Calculated properties

Compound & Symmetry & Functional & Remark & Result \\
\hline
tetragonal LiIn2AsS2 & I-4m2, no. 119 & PET-MAD-S 1.6+D3(BJ) (machine-learned potential) & - & bulk modulus K 47 GPa \\
hexagonal TiAu2 & P6/mmm, no. 191 & DFT (PBEsol) & without LO-TO splitting & top zone-centre optical mode 179 cm-1 \\